Task: estimate the PET-OMat-S+D3(BJ) (machine-learned potential) result for a neutral missing antimony atom (VSb) (site 3 of 7) in In3Ga4Sb7 (space group P1, triclinic) (28-atom cell, from the pure elements).
Answer: defect formation energy 1.89 eV

Q: What does r²SCAN+D4 give for a neutral missing bromine atom (VBr) in K3OBr (space group P4/mbm, tetragonal) (30-atom cell, from the pure elements)?
A: The defect formation energy is 4.66 eV.

Task: estimate the SevenNet-0 (machine-learned potential) result for a neutral yttrium interstitial (Y_i) in Y2PdAg (space group P4/mmm, tetragonal) (32-atom cell, from the pure elements).
Answer: defect formation energy 2.66 eV

Task: estimate the MS-B86bl result for a neutral palladium-on-antimony antisite (PdSb) in Pd2SbTe3 (space group P-3, trigonal) (36-atom cell, from the pure elements) (remark: doubtful: it includes the strain energy of another functional's geometry).
Answer: defect formation energy 0.60 eV

Task: estimate the DFT (PBEsol) result for a neutral N vacancy (site 3 of 4) in Sc7AlN8 (space group Pmmm) (32-atom cell, from the pure elements).
Answer: defect formation energy 3.68 eV

Q: What does DFT (PBEsol) give for a neutral vanadium-on-tantalum antisite (site 1 of 2) in Ta2NbV2N5 (space group P3m1, trigonal) (40-atom cell, from the pure elements)?
A: The defect formation energy is -0.01 eV.

Task: estimate the DFT (PBEsol) result for neutral hydrogen in an interstitial position (H_i) in MgCd2ZnSe4 (space group Pm, monoclinic) (32-atom cell, from the pure elements).
Answer: defect formation energy 1.66 eV

Task: estimate the rev-vdW-DF2 result for a neutral missing lanthanum atom (VLa) (9-fold site) in La8Sn5P (space group I-4, tetragonal) (28-atom cell, from the pure elements) (remark: doubtful: it includes the strain energy of another functional's geometry).
Answer: defect formation energy 2.43 eV

Q: What does DFT (LDA) give for a neutral missing indium atom (VIn) (site 1 of 2) in Pd12AuIn3 (space group P4/mmm, tetragonal) (32-atom cell, from the pure elements) (remark: doubtful: it includes the strain energy of another functional's geometry)?
A: The defect formation energy is 4.07 eV.

Task: estimate the BLYP result for neutral oxygen in an interstitial position (O_i) in AgIn2 (space group Fm-3m, cubic) (24-atom cell, Ag-rich) (remark: doubtful: it includes the strain energy of another functional's geometry).
Answer: defect formation energy -0.54 eV

Task: estimate the r²SCAN+SOC result for neutral nitrogen in an interstitial position (N_i) in C14 Laves phase Na2Ba (36-atom cell, Ba-rich) (remark: doubtful: it includes the strain energy of another functional's geometry).
Answer: defect formation energy -0.45 eV

Q: What does DFT (PBEsol) give for a neutral missing nitrogen atom (VN) (next to 3 Y and 3 Zr) in Y2Zr2N3 (space group P-1, triclinic) (35-atom cell, from the pure elements)?
A: The defect formation energy is 4.43 eV.

Task: estimate the DFT (PBEsol) result for a neutral missing tellurium atom (VTe) in a sheet of germanium monotelluride (32-atom cell, Te-rich).
Answer: defect formation energy 1.80 eV

Q: What does hybrid DFT (HSE06) give for a neutral missing zinc atom (VZn) (site 3 of 3) in Zn12In (space group C2/m, monoclinic) (26-atom cell, In-rich) (remark: doubtful: it includes the strain energy of another functional's geometry)?
A: The defect formation energy is 0.12 eV.

Q: What does r²SCAN+rVV10 give for a neutral missing zirconium atom (VZr) (site 2 of 4) in Zr4Mo4CN7 (space group Pm, monoclinic) (32-atom cell, from the pure elements)?
A: The defect formation energy is 2.81 eV.

Q: What does hybrid DFT (HSE06) give for neutral hydrogen in an interstitial position (H_i) in MnNiCl6 (space group P-31m, trigonal) (24-atom cell, from the pure elements) (remark: doubtful: it includes the strain energy of another functional's geometry)?
A: The defect formation energy is -0.92 eV.

Q: What does DFT (r2SCAN) give for a neutral H interstitial in NbWIrO9 (space group P3) (36-atom cell, from the pure elements)?
A: The defect formation energy is -1.86 eV.

Q: What does DFT (r2SCAN) give for a neutral missing rubidium atom (VRb) (site 1 of 3) in FrRb3Se2 (space group P-4m2, tetragonal) (24-atom cell, from the pure elements)?
A: The defect formation energy is 2.62 eV.

Q: What does MS-PBEl give for a neutral missing magnesium atom (VMg) (12-fold site) in Mg2Rh (space group Cmcm, orthorhombic) (36-atom cell, Mg-rich) (remark: doubtful: it includes the strain energy of another functional's geometry)?
A: The defect formation energy is 0.72 eV.

Q: What does hybrid DFT (HSE06) give for a neutral tungsten-on-manganese antisite (WMn) in double perovskite Ca2MnWO6 (40-atom cell, from the pure elements) (remark: not the ground state; doubtful: it includes the strain energy of another functional's geometry)?
A: The defect formation energy is 3.29 eV.

Task: estimate the DFT (PBEsol) result for a neutral missing germanium atom (VGe) in TaRuGe (space group P-6m2, hexagonal) (36-atom cell, from the pure elements).
Answer: defect formation energy 3.11 eV

Task: estimate the PET-OMAD-S (machine-learned potential) result for a neutral Zr vacancy (site 4 of 4) in HfZr4Nb2N7 (space group Cm) (42-atom cell, from the pure elements).
Answer: defect formation energy 3.09 eV

Task: estimate the AM05 result for a neutral missing rhodium atom (VRh) in Rh2InSi (space group P4/mmm, tetragonal) (32-atom cell, from the pure elements) (remark: doubtful: it includes the strain energy of another functional's geometry).
Answer: defect formation energy 1.94 eV

Q: What does hybrid DFT (HSE06) give for a neutral lanthanum-on-nickel antisite (LaNi) (site 3 of 3) in La2Ni4GaSi3 (space group P-4m2, tetragonal) (30-atom cell, from the pure elements) (remark: doubtful: it includes the strain energy of another functional's geometry)?
A: The defect formation energy is 2.70 eV.

Task: estimate the r²SCAN+D3(BJ)-ATM result for a neutral Cu interstitial in CaCu2Al (space group R-3m) (32-atom cell, from the pure elements) (remark: doubtful: it includes the strain energy of another functional's geometry).
Answer: defect formation energy 0.68 eV

Task: estimate the DFT (r2SCAN) result for a neutral Pd vacancy in CsPdTe (space group C2/m) (36-atom cell, from the pure elements).
Answer: defect formation energy 0.53 eV

Task: estimate the hybrid DFT (HSE06) result for a neutral missing niobium atom (VNb) in NbW2Mo5 (space group I4/mmm, tetragonal) (32-atom cell, from the pure elements) (remark: doubtful: it includes the strain energy of another functional's geometry).
Answer: defect formation energy 5.05 eV

Task: estimate the DFT (PBEsol) result for a neutral Ru-on-V antisite (next to 2 Ru and 6 V) in V7Ru (space group Im-3m) (32-atom cell, Ru-rich).
Answer: defect formation energy -0.91 eV

Q: What does BEEF-vdW give for a neutral Ni-on-Au antisite in Ni3Au2CuSn6 (space group P-31m) (36-atom cell, from the pure elements) (remark: doubtful: it includes the strain energy of another functional's geometry)?
A: The defect formation energy is -0.47 eV.

Q: What does DFT (r2SCAN) give for a neutral In vacancy in MnAu7In2Sb2 (space group I4/mmm) (24-atom cell, from the pure elements) (remark: not the ground state)?
A: The defect formation energy is 1.40 eV.

Q: What does DFT (r2SCAN) give for a neutral missing strontium atom (VSr) in Sr3SbBr3 (space group Pm-3m, cubic) (28-atom cell, from the pure elements)?
A: The defect formation energy is 5.07 eV.

Task: estimate the MACE-MPA-0 (machine-learned potential) result for a neutral missing phosphorus atom (VP) in Ba4GeP (space group P4/mmm, tetragonal) (24-atom cell, from the pure elements).
Answer: defect formation energy 3.21 eV